| formula | system | functional | remark | Bader charge of Kr [e] | largest displacement of an atom of the glass [Å] | strain energy of the glass [eV] |
|---|---|---|---|---|---|---|
| GeSe2 with an amorphous structure | one Kr atom, transition state at a single cell's bottleneck: centre to nearest atom of the empty glass 2.23 Å, shortest guest–glass separation Kr···Se 3.14 Å | r2SCAN+rVV10 | a learned potential made the glass | -0.03 | 1.36 | 0.86 |